First-principles data

Formula & Symmetry & System & Functional & Remark & ²⁷Al Fermi contact coupling A$_{iso}$ [MHz] & b(²⁷Al) = (A$_∥$ − A$_{iso}$)/2 [MHz] \\
\hline
wurtzite aluminium nitride & P6$_3$mc & pair made of an Al-site vacancy and a Zr dopant on an Al site, charge 0, spin 1, about Cs symmetry, nucleus: Al with 4 N at 1.87 to 1.89 Å, 1.87 Å from the atom with the most spin, mean of 2 alike, the lower in isotropic coupling's size of 2 such & r²SCAN on HSE06 geometries & the isotropic part lacks core polarization & -15.1 & 0.49 \\
alpha-Al2O3 & R-3c & Cl on O's site next to Zr on Al's site, charge +1, spin 1/2, about C1 symmetry, nucleus: Al with 5 O at 1.77 to 2.03 Å and 1 Cl at 2.13 Å, 4.09 Å from the atom with the most spin & DD-PBE0 on HSE06 geometries & the isotropic part lacks core polarization & 27.1 & 1.67 \\
quartz (silicon(IV) oxide) & P3$_2$21 & pair made of a S dopant on an O site and an Al dopant on a Si site, charge +2, spin 1/2, about C1 symmetry, nucleus: Al with 4 O at 1.66 to 1.92 Å and 1 Si at 2.62 Å, part of the defect, 3.57 Å from the atom with the most spin & HSE06 hybrid DFT & the isotropic part lacks core polarization & -1.25 & 0.50 \\
hexagonal lanthanum sesquioxide & - & pair made of an Y dopant on a La site and an Al dopant on a La site, charge -1, spin 1/2, about Cs symmetry, nucleus: Al with 4 O at 1.78 to 1.82 Å, 1 Y at 3.19 Å and 2 La at 3.24 Å, part of the defect, 3.19 Å from the atom with the most spin & DD-PBE0 on HSE06 geometries & the isotropic part lacks core polarization & 17.0 & 0.44 \\
wurtzite gallium mononitride & - & pair made of a Ca dopant on a Ga site and an Al dopant on a Ga site, charge 0, spin 1/2, about C1 symmetry, nucleus: Al with 4 N at 1.84 to 1.91 Å, part of the defect, 5.34 Å from the atom with the most spin & HSE06 hybrid DFT & the isotropic part lacks core polarization & -0.31 & 0.14 \\
m-hafnium(IV) oxide & - & pair made of an interstitial Cu atom and an Al dopant on a Hf site, charge -1, spin 1/2, about C1 symmetry, nucleus: Al with 5 O at 1.84 to 2.00 Å and 1 Cu at 2.53 Å, part of the defect, 2.53 Å from the atom with the most spin & r²SCAN on HSE06 geometries & this charge is never the stable one; the isotropic part lacks core polarization & -1.54 & 0.22 \\
4H-carborundum & - & pair made of an Al dopant on a Si site and an Al dopant on a Si site, 4H polytype, charge -1, spin 1/2, on the hexagonal site of Si and the hexagonal site of Si, about Cs symmetry, nucleus: Al with 4 C at 1.96 to 2.01 Å, part of the defect, 2.0 Å from the atom with the most spin, mean of 2 alike & HSE06 hybrid DFT & the isotropic part lacks core polarization & -34.2 & 9.18 \\